DFT results

1. MgGeO<sub>3</sub> ilmenite, substitutional Ag impurity at the Mg site (Ag<sub>Mg</sub>), 1 out of 8: AM05 net spin magnetic moment per cell 1 μB, largest single-site spin moment (m<sub>max</sub>) 0.411 μB
2. L1₁-ordered PtCu(10-10), 6.3 Å thick film: vdW-DF-C09 mean density of states in a window of roughly ±0.2 eV centred on E<sub>F</sub> 0.790 states/eV per atom